When the exchange reaction SnH2Cl2(g) + BH3(g) → SnH3Cl(g) + BH2Cl(g) is calculated with transition-state theory with Eckart tunneling on CCSD(T)//ωB97X-D3(BJ) (remark: not checked against measurements; overstated, as the saddle lies below the reactants; its basis overbinds saddles with such heavy atoms, so the barrier is probably too low), the log₁₀ of the second-order rate constant (cm³ molecule⁻¹ s⁻¹) in the infinite-pressure limit at 100 °C is -14.2, the log₁₀ of the second-order rate constant (cm³ molecule⁻¹ s⁻¹) in the infinite-pressure limit at 200 °C is -14.0, the log₁₀ of the second-order rate constant (cm³ molecule⁻¹ s⁻¹) in the infinite-pressure limit at 300 °C is -13.8 and the log₁₀ of the second-order rate constant (cm³ molecule⁻¹ s⁻¹) in the infinite-pressure limit at 400 °C is -13.7.
We ran transition-state theory with Eckart tunneling on PBE0-D3(BJ)//ωB97X-D3(BJ) on the gas-phase addition Mo((CH3)3CN)2Cl2 + Si2H6 → Mo(SiH3NC(CH3)3)((CH3)3CN)(SiH3)Cl2 (remark: not checked against measurements; may be far slower at low pressure) and found that its log₁₀ of the second-order rate constant (cm³ molecule⁻¹ s⁻¹) in the infinite-pressure limit at 100 °C is -29.4, its log₁₀ of the second-order rate constant (cm³ molecule⁻¹ s⁻¹) in the infinite-pressure limit at 200 °C is -26.5, its log₁₀ of the second-order rate constant (cm³ molecule⁻¹ s⁻¹) in the infinite-pressure limit at 300 °C is -24.6 and its log₁₀ of the second-order rate constant (cm³ molecule⁻¹ s⁻¹) in the infinite-pressure limit at 400 °C is -23.2.
We ran transition-state theory with Eckart tunneling on CCSD(T)//ωB97X-D3(BJ) on B(CH3)3 + CH3CH2OH → B(CH3)2(OCH2CH3) + CH4 (gas-phase protonolysis) (remark: the same calculation in ωB97M-V missed its lab check on rates) and found that its log₁₀ of the second-order rate constant (cm³ molecule⁻¹ s⁻¹) in the infinite-pressure limit at 100 °C is -26.2, its log₁₀ of the second-order rate constant (cm³ molecule⁻¹ s⁻¹) in the infinite-pressure limit at 200 °C is -23.9, its log₁₀ of the second-order rate constant (cm³ molecule⁻¹ s⁻¹) in the infinite-pressure limit at 300 °C is -22.3 and its log₁₀ of the second-order rate constant (cm³ molecule⁻¹ s⁻¹) in the infinite-pressure limit at 400 °C is -21.2.
When the gas-phase protolysis MoH2(EtCp)2 + HCl → MoH2(EtCp)Cl + EtCpH (EtCpH: 1-ethylcyclopentadiene) is calculated with transition-state theory with Eckart tunneling on PBE0-D3(BJ)//ωB97X-D3(BJ) (remark: the same calculation in ωB97M-V missed its lab check on rates), the log₁₀ of the second-order rate constant (cm³ molecule⁻¹ s⁻¹) in the infinite-pressure limit at 100 °C is -27.5, the log₁₀ of the second-order rate constant (cm³ molecule⁻¹ s⁻¹) in the infinite-pressure limit at 200 °C is -24.6, the log₁₀ of the second-order rate constant (cm³ molecule⁻¹ s⁻¹) in the infinite-pressure limit at 300 °C is -22.7 and the log₁₀ of the second-order rate constant (cm³ molecule⁻¹ s⁻¹) in the infinite-pressure limit at 400 °C is -21.4.
When the gas-phase insertion Ti(CH3)2Cp2 + SiF2 → Ti(SiF2CH3)(CH3)Cp2 is calculated with transition-state theory with Eckart tunneling on PW6B95-D3(BJ)//ωB97X-D3(BJ) (remark: the same calculation in ωB97M-V missed its lab check on rates; may be far slower at low pressure), the log₁₀ of the second-order rate constant (cm³ molecule⁻¹ s⁻¹) in the infinite-pressure limit at 100 °C is -14.5, the log₁₀ of the second-order rate constant (cm³ molecule⁻¹ s⁻¹) in the infinite-pressure limit at 200 °C is -14.7, the log₁₀ of the second-order rate constant (cm³ molecule⁻¹ s⁻¹) in the infinite-pressure limit at 300 °C is -14.8 and the log₁₀ of the second-order rate constant (cm³ molecule⁻¹ s⁻¹) in the infinite-pressure limit at 400 °C is -14.8.
We ran transition-state theory with Eckart tunneling on CCSD(T)//ωB97X-D3(BJ) on the gas-phase silylation ZnCl2 + Si2Cl6 → Zn(SiCl3)Cl + SiCl4 (remark: not checked against measurements; its basis overbinds saddles with such heavy atoms, so the barrier is probably too low) and found that its log₁₀ of the second-order rate constant (cm³ molecule⁻¹ s⁻¹) in the infinite-pressure limit at 100 °C is -36.6, its log₁₀ of the second-order rate constant (cm³ molecule⁻¹ s⁻¹) in the infinite-pressure limit at 200 °C is -31.8, its log₁₀ of the second-order rate constant (cm³ molecule⁻¹ s⁻¹) in the infinite-pressure limit at 300 °C is -28.7 and its log₁₀ of the second-order rate constant (cm³ molecule⁻¹ s⁻¹) in the infinite-pressure limit at 400 °C is -26.5.
When the gas-phase protolytic release of cyclopentadiene from CpTa(CO)4 by HCOOH, leaving Ta(HCOO)(CO)4 is calculated with transition-state theory with Eckart tunneling on ωB97M-V//ωB97X-D3(BJ) (remark: this method missed its lab check on rates), the log₁₀ of the second-order rate constant (cm³ molecule⁻¹ s⁻¹) in the infinite-pressure limit at 100 °C is -36.5, the log₁₀ of the second-order rate constant (cm³ molecule⁻¹ s⁻¹) in the infinite-pressure limit at 200 °C is -32.1, the log₁₀ of the second-order rate constant (cm³ molecule⁻¹ s⁻¹) in the infinite-pressure limit at 300 °C is -29.1 and the log₁₀ of the second-order rate constant (cm³ molecule⁻¹ s⁻¹) in the infinite-pressure limit at 400 °C is -27.0.
When the gas-phase protolysis SiF4 + HN(CH3)2 → SiF3N(CH3)2 + HF is calculated with transition-state theory with Eckart tunneling on r2SCAN-D4//ωB97X-D3(BJ) (remark: the same calculation in ωB97M-V missed its lab check on rates), the log₁₀ of the second-order rate constant (cm³ molecule⁻¹ s⁻¹) in the infinite-pressure limit at 100 °C is -25.0, the log₁₀ of the second-order rate constant (cm³ molecule⁻¹ s⁻¹) in the infinite-pressure limit at 200 °C is -22.7, the log₁₀ of the second-order rate constant (cm³ molecule⁻¹ s⁻¹) in the infinite-pressure limit at 300 °C is -21.1 and the log₁₀ of the second-order rate constant (cm³ molecule⁻¹ s⁻¹) in the infinite-pressure limit at 400 °C is -20.0.
When the gas-phase protolysis RuF5 + HN(CH3)2 → Ru(N(CH3)2)F4 + HF is calculated with transition-state theory with Eckart tunneling on PW6B95-D3(BJ)//ωB97X-D3(BJ) (remark: the same calculation in ωB97M-V missed its lab check on rates; in ωB97M-V at 300 °C it's limited by collisions, so only an upper bound; needs a change of spin, so may be far slower; overstated, as the saddle lies below the reactants), the decadic logarithm of the limiting high-pressure rate constant k∞ in cm³ molecule⁻¹ s⁻¹ at 100 °C on the quartet potential energy surface is -9.4, the decadic logarithm of the limiting high-pressure rate constant k∞ in cm³ molecule⁻¹ s⁻¹ at 200 °C on the quartet potential energy surface is -9.4, the decadic logarithm of the limiting high-pressure rate constant k∞ in cm³ molecule⁻¹ s⁻¹ at 300 °C on the quartet potential energy surface is -9.3 and the decadic logarithm of the limiting high-pressure rate constant k∞ in cm³ molecule⁻¹ s⁻¹ at 400 °C on the quartet potential energy surface is -9.3.
We ran transition-state theory with Eckart tunneling on ωB97M-V//ωB97X-D3(BJ) on the ligand exchange Rh(acac)(COD) + BCl3 → Rh(COD)Cl + BCl2OC(CH3)(CHC(CH3)(O)) in the gas phase (acac: acetylacetonate, cod: 1,5-cyclooctadiene) (remark: not checked against measurements; overstated, as the saddle lies below the reactants) and found that its log₁₀ of the second-order rate constant (cm³ molecule⁻¹ s⁻¹) in the infinite-pressure limit at 100 °C is -13.5, its log₁₀ of the second-order rate constant (cm³ molecule⁻¹ s⁻¹) in the infinite-pressure limit at 200 °C is -13.9, its log₁₀ of the second-order rate constant (cm³ molecule⁻¹ s⁻¹) in the infinite-pressure limit at 300 °C is -14.1 and its log₁₀ of the second-order rate constant (cm³ molecule⁻¹ s⁻¹) in the infinite-pressure limit at 400 °C is -14.3.
We ran transition-state theory with Eckart tunneling on ωB97M-V//ωB97X-D3(BJ) on the gas-phase abstraction Cu(hfac)(vtms) + CH3 → Cu(Si(CH2)(CH3)2(CHCH2))(hfac) + CH4 (hfac: hexafluoroacetylacetonate, vtms: vinyltrimethylsilane, SiC5H12) (remark: not checked against measurements) and found that its log₁₀ of the second-order rate constant (cm³ molecule⁻¹ s⁻¹) in the infinite-pressure limit at 100 °C is -19.2, its log₁₀ of the second-order rate constant (cm³ molecule⁻¹ s⁻¹) in the infinite-pressure limit at 200 °C is -18.2, its log₁₀ of the second-order rate constant (cm³ molecule⁻¹ s⁻¹) in the infinite-pressure limit at 300 °C is -17.5 and its log₁₀ of the second-order rate constant (cm³ molecule⁻¹ s⁻¹) in the infinite-pressure limit at 400 °C is -16.9.
When the gas-phase protolysis AlH(CH3)2 + H2O2 → AlH(CH3)(OOH) + CH4 is calculated with transition-state theory with Eckart tunneling on ωB97M-V//ωB97X-D3(BJ) (remark: this method missed its lab check on rates; overstated, as the saddle lies below the reactants), the log₁₀ of the second-order rate constant (cm³ molecule⁻¹ s⁻¹) in the infinite-pressure limit at 100 °C is -13.9, the log₁₀ of the second-order rate constant (cm³ molecule⁻¹ s⁻¹) in the infinite-pressure limit at 200 °C is -13.9, the log₁₀ of the second-order rate constant (cm³ molecule⁻¹ s⁻¹) in the infinite-pressure limit at 300 °C is -13.9 and the log₁₀ of the second-order rate constant (cm³ molecule⁻¹ s⁻¹) in the infinite-pressure limit at 400 °C is -13.8.